First-principles data

We ran r2SCAN on a tetragonal CdF6MgZn(100) slab (No. 102) and found that its surface energy is 0.66 J/m².
When the (101) surface of RbLaSiO4 (Pnma) is calculated with r2SCAN, the surface energy is 0.66 J/m².
We ran r2SCAN on a tetragonal Ru2SnTa2Te(001) slab (No. 122) and found that its surface energy is 2.20 J/m².
We ran r²SCAN+rVV10 on an orthorhombic AgCsSTe2Zr(131) slab (No. 63) and found that its surface energy is 0.39 J/m².
When a monoclinic AlIrO8Ta2(101) slab (No. 3) is calculated with r2SCAN (remark: may be polar), the surface energy is 1.73 J/m².
When a monoclinic GaIr(10-1) slab (No. 12) is calculated with r2SCAN, the surface energy is 1.60 J/m².
When a trigonal CdMg4Te5(11-21) slab (No. 156) is calculated with r²SCAN+rVV10, the surface energy is 0.47 J/m².
We ran r2SCAN on a tetragonal Ba2NO5ScW(100) slab (No. 107) and found that its surface energy is 1.31 J/m².
When a tetragonal C2CaNa2O6(101) slab (No. 81) is calculated with r2SCAN (remark: perhaps lowered by a distortion), the surface energy is 0.43 J/m².
When an orthorhombic Al2Mg12Zn7(023) slab (No. 65) is calculated with r2SCAN, the surface energy is 0.81 J/m².
We ran r2SCAN on an orthorhombic B4Cr2Ti(110) slab (No. 71) and found that its surface energy is 2.90 J/m².
We ran r2SCAN on the (0001) surface of MgRh2Sn2 (P-3m1) and found that its surface energy is 0.90 J/m².